Simulation summary

* YRhAl11 (#12): r2SCAN meta-GGA electric field gradient V_zz at Y -1.86 ×10²¹ V/m², EFG asymmetry parameter η at the Y site 0.30, electric field gradient V_zz at Rh -0.91 ×10²¹ V/m², EFG asymmetry parameter η at the Rh site 0.98
* PdPt2B (#62): r2SCAN meta-GGA real part of the relative permittivity at 633 nm -5.5, ε_2 at 633 nm 20
* Sn4S5 (#87): r2SCAN+rVV10 reflectivity for light of wavelength 450 nm 47 %, reflectivity for light of wavelength 550 nm 41 %, reflectivity for light of wavelength 633 nm 32 %, reflectivity for light of wavelength 650 nm 30 %
* C6H7NO3 (#11): r2SCAN+rVV10 C–H nearest-neighbor distance 1.08 Å, C–O nearest-neighbor distance 1.22 Å, C–N nearest-neighbor distance 1.32 Å
* CaMnO2 (#227): HSE06 hybrid DFT calculated bandgap energy 3.90 eV
* Ni2PdTe6 (#162): r2SCAN+rVV10 Im ε_inter at ħω = 0.5 eV 81, Im ε_inter at ħω = 0.75 eV 60, Im ε_inter at ħω = 1 eV 45, Im ε_inter at ħω = 1.25 eV 40, Im ε_inter at ħω = 1.5 eV 35, Im ε_inter at ħω = 2 eV 21
* K2TlCuCl5 (#123): r2SCAN+U+rVV10 net magnetization 0.00 μB/atom
* Cs2MnVBr6 (#225): HSE06 hybrid DFT calculated bandgap energy 3.07 eV
* Y2Ni4GaSn3 (#115): r2SCAN meta-GGA real part of the relative permittivity at 633 nm -2.7, ε_2 at 633 nm 12
* BaSrCa (#156): r2SCAN meta-GGA density ρ 2.71 g/cm³
* KCdCrF6 (#163): HSE06 hybrid DFT calculated minimum direct band gap 5.71 eV
* Zn7Al6 (#166): r2SCAN meta-GGA real part of the relative permittivity at 633 nm -54, ε_2 at 633 nm 22
* Ca3H5Br (#63): r2SCAN meta-GGA electron DOS effective mass 1.2 m_e, effective density of states in the conduction band at room temperature 3.3e+19 cm^-3, energy separation between the two lowest conduction bands 0.48 eV, m_h* 0.76 m_e, hole DOS effective mass 1.2 m_e, effective density of states in the valence band at room temperature 3.2e+19 cm^-3
* Na3Sr3Bi2P (#189): r2SCAN+rVV10 electric field gradient V_zz at Na 0.46 ×10²¹ V/m², EFG asymmetry parameter η at the Na site 0.55, Na NQCC (absolute value) 1.16 MHz, highest nuclear quadrupole resonance frequency of sodium 0.611 MHz, electric field gradient V_zz at Sr 2.75 ×10²¹ V/m², EFG asymmetry parameter η at the Sr site 0.24
* ScZrCu (#69): r2SCAN meta-GGA width of the hyperbolic frequency range 0.00 eV, absorptive part ε_2 of the interband dielectric function averaged from 800 to 2500 nm 59
* C9H4MnN2O4 (#14): r2SCAN+rVV10 B/G 2.59, longitudinal sound velocity v_L 4.84 km s⁻¹, transverse sound velocity 2.44 km s⁻¹, Debye sound velocity v_D 2.74 km s⁻¹, Debye temperature T_D 379 K, κ_ph,min 1.2 W/m-K